tetragonal ordered In$_{0.5}$Al$_{0.5}$P in I$\bar{4}$2d, tetragonal, bands: hse06, direction: fastest, kelvin: 300, field: 100, length: 50
functional: ensemble Monte Carlo (on r2SCAN's valleys corrected by HSE06)
MC-simulated electron mobility μ$_n$ along the applied field: 630 cm2/V·s

CoSnTa2O8 in C2/c
functional: r2SCAN+U
total magnetic moment per atom: 0.00 μB/atom